## lutetium tungsten oxide (Lu₆WO₁₂) (space group R3̄)
DFT-HSE06 results
calculated bandgap energy: 4.34 eV

## TlAg₂Zn₂(AsO₄)₃ (space group I4₁/acd)
DFT-HSE06 results
calculated bandgap energy: 1.28 eV

## cesium copper hafnium telluride (CsCuHfTe₃) (space group Cmcm)
r2SCAN+rVV10 results
calculated bandgap energy: 0.00 eV

## intermetallic Ni₉Pt (space group Cmmm)
DFT-r2SCAN results
calculated bandgap energy: 0.00 eV

## potassium strontium bismuth telluride (KSr₇Bi₃Te₃) (space group R3)
DFT-HSE06 results
calculated bandgap energy: 1.63 eV

## La12Ir5OsO36 (space group P-1)
DFT-HSE06 results
calculated bandgap energy: 1.23 eV

## lanthanum neodymium oxide (LaNdO₃) (space group P3m1)
DFT-HSE06 results
remark: 4f levels left out
calculated bandgap energy: 5.32 eV

## LiBa₃₂Y₁₆O₄₈F₁₅ (space group Cm)
DFT-HSE06 results
calculated bandgap energy: 1.21 eV

## GdHg16Be3PSe19 (space group P1)
HSEsol results
calculated bandgap energy: 0.75 eV

## SiTeS (space group P1̄)
G0W0 with spin-orbit coupling results
calculated bandgap energy: 2.51 eV

## strontium iridium oxide (SrIr₂O₆) (space group P3̄1m)
DFT-HSE06 results
calculated bandgap energy: 1.35 eV

## radium ruthenium hydride (Ra₂RuH₆) (space group Fm3̄m)
DFT-HSE06 results
calculated bandgap energy: 3.13 eV